First-principles data

compound  space group  system  method  result
CdI2-type GeI2  P-3m1  2D sheet, 1 ML  rev-vdW-DF2  ⟨d_NN⟩ 3.018 angstrom; thickness between the outermost atoms 3.532 angstrom; unit cell dimension a 4.239 angstrom
PdGe  -  (001) film, about 10 Å thick, with Si for the outermost Ge  DFT-PBE  ⟨d_NN⟩ 2.487 angstrom; thickness between the outermost atoms 7.915 angstrom; distance from a substituted site to the nearest host atom in the film 2.419 angstrom